Fm-3m Co2MnSi(110) on Pm-3m LaCd(110) was studied in r²SCAN+rVV10, where its work of separation equals 2.47 J/m², its shortest distance across equals 2.59 Å and its contact potential equals 1.41 eV. Within r²SCAN+rVV10, an anti-ThCr2Si2-type La2BiO2 (101)/trigonal Ce2N2Se (01-11) stack (remark: this method failed a lab check: work of separation) is found to have a work of separation of 1.40 J/m². Within r²SCAN+rVV10, a cubic lead selenide (100)/hexagonal boron nitride (0001) stack, lattice match 2 is found to have a work of separation of 0.354 J/m², a shortest distance across of 3.50 Å and an interface dipole of 0.310 eV. Within r²SCAN+rVV10, a cubic ZrRh3 (111)/cubic rubidium oxide (111) stack (remark: this method failed a lab check: work of separation) is found to have a work of separation of 0.593 J/m². Within r²SCAN+rVV10, an orthorhombic trinickel boride (011)/tetragonal Cu2HgGeS4 (110) stack (remark: this method failed a lab check: work of separation) is found to have a work of separation of 2.15 J/m². a cubic tantalum nitride (100)/tetragonal TaMoN (001) stack was studied in r²SCAN+rVV10, where its work of separation equals 3.53 J/m², its shortest distance across equals 2.24 Å and its contact potential equals 0.396 eV. Within r²SCAN+rVV10, Pm-3m LaAlO3(110) on F-43m NbFeSb(110) is found to have a work of separation of 1.24 J/m², a shortest distance across of 1.99 Å and an interface dipole of -0.0794 eV. Within r²SCAN+rVV10, a cubic cesium chloride (110)/cubic barium oxide (100) stack is found to have a work of separation of 0.410 J/m², a shortest distance across of 3.20 Å and an interface dipole of -0.0880 eV. a monoclinic AlGa3N4 (010) [wurtzite (11-20)]/cubic zinc sulfide (100) stack was studied in r²SCAN+rVV10, where its work of separation equals 1.63 J/m², its shortest distance across equals 1.92 Å and its interface dipole equals 0.565 eV. a hexagonal magnesium (0001)/cubic lanthanum nitride (100) stack was studied in r²SCAN+rVV10 (remark: this method failed a lab check: work of separation), where its work of separation equals 1.03 J/m². Within r²SCAN+rVV10, a fcc gold (110)/orthorhombic strontium metavanadate (001) stack (remark: this method failed a lab check: work of separation) is found to have a work of separation of 0.667 J/m². Within r²SCAN+rVV10, P42/mnm MoO2(001) on Fm-3m Li2S(111) (remark: this method failed a lab check: work of separation) is found to have a work of separation of 1.34 J/m².